[DFT-HSE06] CdNi3O4 (Pm-3m): net spin moment = 0.75 μB per atom